Task: estimate the r2SCAN result for TiIr2Pt (P4/mmm) (remark: metallic, and in good metals electrons carry most of the heat).
Answer: bulk/shear modulus ratio 1.59, compressional wave velocity 5.57 km s⁻¹, transverse speed of sound 3.26 km s⁻¹, average sound velocity 3.61 km s⁻¹, Debye temperature 442 K and glass limit of κ$_{lat}$ 1.1 W/mK

Q: What does r2SCAN give for orthorhombic HfNiGa$_{2}$ (Cmcm, No. 63)?
A: The 5d-projected local density of states at the Fermi level per eV per hafnium atom is 0.80, the 3d-projected local density of states at the Fermi level per eV per nickel atom is 0.52, the 4s-projected local density of states at the Fermi level per eV per gallium atom is 0.032 and the 4p-projected local density of states at the Fermi level per eV per gallium atom is 0.17.

Task: estimate the r2SCAN result for tetragonal BaIn$_{2}$Sn$_{2}$ (I4/mmm, No. 139).
Answer: enthalpy of formation -0.39 eV atom⁻¹

Task: estimate the r2SCAN result for tetragonal SrAg$_{4}$Zn$_{2}$ (I4/mmm, No. 139).
Answer: absorption cross section per unit volume of a small sphere in water from 400 to 700 nm 23 μm²/μm³ and absorption cross section per unit volume of a small sphere in water from 700 to 1350 nm 3.5 μm²/μm³